NbBr2Cl2 (Immm) by r²SCAN+rVV10 → 4d orbital population per Nb atom (occupied states) 3.7, 4p orbital population per Br atom (occupied states) 5.2, occupied Br 4p band center relative to the valence band maximum -2.80 eV, 3p orbital population per Cl atom (occupied states) 5.3, occupied Cl 3p band center relative to the valence band maximum -2.77 eV